Simulation summary

* C10H19N2O5P (#2): r2SCAN+rVV10 electrons per atom (filled shells, O 2p) 4.9, band centre from the valence band top (filled shells, O 2p) -3.09 eV, electrons per atom (filled shells, N 2p) 3.8, band centre from the valence band top (filled shells, N 2p) -4.96 eV
* NiS2O6 (#146): r2SCAN+U+rVV10 electrons per atom (filled shells, Ni 3d) 8.2, band centre from the valence band top (filled shells, Ni 3d) -2.81 eV, electrons per atom (filled shells, S 3p) 1.7, band centre from the valence band top (filled shells, S 3p) -6.85 eV, electrons per atom (filled shells, O 2p) 4.8, band centre from the valence band top (filled shells, O 2p) -3.24 eV
* CsIrPbH6 (P3m1): DFT (r2SCAN) electrons per atom (filled shells, Pb 6p) 1.7, band centre from the valence band top (filled shells, Pb 6p) -2.83 eV, electrons per atom (filled shells, H 1s) 1.2, band centre from the valence band top (filled shells, H 1s) -3.13 eV
* Zr6CoPt2 (#38): DFT (r2SCAN) electrons per atom (filled shells, Zr 4d) 3.1, band centre from the Fermi level (filled shells, Zr 4d) -1.96 eV, electrons per atom (filled shells, Co 3d) 7.9, band centre from the Fermi level (filled shells, Co 3d) -2.35 eV, electrons per atom (filled shells, Pt 5d) 8.8, band centre from the Fermi level (filled shells, Pt 5d) -3.99 eV
* LaSc2Cu (P4/mmm): DFT (r2SCAN) electrons per atom (filled shells, La 5d) 2.7, band centre from the Fermi level (filled shells, La 5d) -0.98 eV, electrons per atom (filled shells, La 4f) 0.1, band centre from the Fermi level (filled shells, La 4f) -0.53 eV, electrons per atom (filled shells, Sc 3d) 1.8, band centre from the Fermi level (filled shells, Sc 3d) -1.35 eV
* Bi3Te4O10Cl5 (#12): r2SCAN+rVV10 electrons per atom (filled shells, Te 5p) 1.9, band centre from the valence band top (filled shells, Te 5p) -4.71 eV, electrons per atom (filled shells, Cl 3p) 5.6, band centre from the valence band top (filled shells, Cl 3p) -1.74 eV, electrons per atom (filled shells, O 2p) 5.0, band centre from the valence band top (filled shells, O 2p) -3.26 eV
* Rh4IrPt7 (#164): DFT (r2SCAN) electrons per atom (filled shells, Rh 4d) 8.2, band centre from the Fermi level (filled shells, Rh 4d) -2.81 eV, electrons per atom (filled shells, Ir 5d) 7.8, band centre from the Fermi level (filled shells, Ir 5d) -3.56 eV, electrons per atom (filled shells, Pt 5d) 8.9, band centre from the Fermi level (filled shells, Pt 5d) -3.77 eV
* SrLaMnRuO6 (Pc): r2SCAN+U electrons per atom (filled shells, Ru 4d) 5.6, band centre from the valence band top (filled shells, Ru 4d) -4.82 eV, electrons per atom (filled shells, O 2p) 5.0, band centre from the valence band top (filled shells, O 2p) -3.80 eV
* LiBaNpF8 (#1): r2SCAN+U electrons per atom (filled shells, F 2p) 5.5, band centre from the valence band top (filled shells, F 2p) -2.41 eV
* Y3Rh2Ge3 (Cmcm): DFT (r2SCAN) electrons per atom (filled shells, Ge 4p) 3.0, band centre from the Fermi level (filled shells, Ge 4p) -2.84 eV
* Sr2Se3 (#15): r2SCAN+rVV10 electrons per atom (filled shells, Se 4p) 5.0, band centre from the valence band top (filled shells, Se 4p) -1.81 eV
* Ca2LaGaO (#123): DFT (r2SCAN) electrons per atom (filled shells, Ga 4p) 3.1, band centre from the Fermi level (filled shells, Ga 4p) -1.25 eV, electrons per atom (filled shells, O 2p) 5.1, band centre from the Fermi level (filled shells, O 2p) -5.63 eV
* FrMnAlF6 (Imma): r2SCAN+U electrons per atom (filled shells, Mn 3d) 5.1, band centre from the valence band top (filled shells, Mn 3d) -1.66 eV, electrons per atom (filled shells, Al 3p) 0.5, band centre from the valence band top (filled shells, Al 3p) -6.27 eV, electrons per atom (filled shells, F 2p) 5.7, band centre from the valence band top (filled shells, F 2p) -4.61 eV
* BaYAu2Sb2 (P-3m1): r2SCAN+rVV10 electrons per atom (filled shells, Ba 5p) 6.0, band centre from the Fermi level (filled shells, Ba 5p) -14.41 eV, electrons per atom (filled shells, Y 4d) 2.2, band centre from the Fermi level (filled shells, Y 4d) -2.94 eV, electrons per atom (filled shells, Au 5d) 9.7, band centre from the Fermi level (filled shells, Au 5d) -5.44 eV
* CsCl-type TlBr (Pm-3m): r2SCAN+rVV10 electrons per atom (filled shells, Tl 6s) 1.9, band centre from the valence band top (filled shells, Tl 6s) -3.88 eV, electrons per atom (filled shells, Tl 6p) 0.9, electrons per atom (filled shells, Br 4p) 5.4, band centre from the valence band top (filled shells, Br 4p) -1.70 eV
* LaAuGa2 (#63): DFT (r2SCAN) electrons per atom (filled shells, La 5d) 2.3, band centre from the Fermi level (filled shells, La 5d) -2.88 eV, electrons per atom (filled shells, La 4f) 0.2, band centre from the Fermi level (filled shells, La 4f) -2.08 eV, electrons per atom (filled shells, Au 5d) 9.5, band centre from the Fermi level (filled shells, Au 5d) -5.20 eV
* C6H8N4S (#15): r2SCAN+rVV10 electrons per atom (filled shells, C 2p) 2.6, band centre from the valence band top (filled shells, C 2p) -5.62 eV, electrons per atom (filled shells, H 1s) 0.6, band centre from the valence band top (filled shells, H 1s) -6.95 eV, electrons per atom (filled shells, N 2p) 3.7, band centre from the valence band top (filled shells, N 2p) -5.49 eV
* Fe5B6 (#65): DFT (r2SCAN) electrons per atom (filled shells, Fe 3d) 6.7, band centre from the Fermi level (filled shells, Fe 3d) -3.18 eV, electrons per atom (filled shells, B 2p) 2.7, band centre from the Fermi level (filled shells, B 2p) -6.12 eV
* YbPd2Si2 (#139): DFT (r2SCAN) electrons per atom (filled shells, Yb 5d) 1.9, band centre from the Fermi level (filled shells, Yb 5d) -3.85 eV, electrons per atom (filled shells, Yb 4f) 13.7, band centre from the Fermi level (filled shells, Yb 4f) -0.55 eV, electrons per atom (filled shells, Pd 4d) 9.2, band centre from the Fermi level (filled shells, Pd 4d) -3.96 eV
* Ti2SnN (#160): DFT (r2SCAN) electrons per atom (filled shells, N 2p) 4.1, band centre from the Fermi level (filled shells, N 2p) -5.71 eV
* C6H4Cl5NSTe2 (#2): r2SCAN+rVV10 electrons per atom (filled shells, C 2p) 2.7, band centre from the valence band top (filled shells, C 2p) -4.70 eV, electrons per atom (filled shells, H 1s) 0.7, band centre from the valence band top (filled shells, H 1s) -5.47 eV, electrons per atom (filled shells, N 2p) 3.7, band centre from the valence band top (filled shells, N 2p) -4.15 eV
* In2MoTeO8 (#65): DFT (r2SCAN) electrons per atom (filled shells, Te 5s) 1.2, band centre from the Fermi level (filled shells, Te 5s) -10.03 eV, electrons per atom (filled shells, Te 5p) 1.5, band centre from the Fermi level (filled shells, Te 5p) -7.36 eV, electrons per atom (filled shells, O 2p) 4.9, band centre from the Fermi level (filled shells, O 2p) -4.73 eV
* TiCrRhZn (#216): DFT (r2SCAN) electrons per atom (filled shells, Ti 3d) 3.0, band centre from the Fermi level (filled shells, Ti 3d) -2.27 eV, electrons per atom (filled shells, Cr 3d) 5.1, band centre from the Fermi level (filled shells, Cr 3d) -2.39 eV, electrons per atom (filled shells, Rh 4d) 8.4, band centre from the Fermi level (filled shells, Rh 4d) -3.16 eV
* Sr8AsP3Cl4 (#166): r2SCAN+rVV10 electrons per atom (filled shells, As 4s) 1.7, band centre from the valence band top (filled shells, As 4s) -8.73 eV, electrons per atom (filled shells, As 4p) 5.0, band centre from the valence band top (filled shells, As 4p) -0.59 eV, electrons per atom (filled shells, P 3p) 5.0, band centre from the valence band top (filled shells, P 3p) -0.67 eV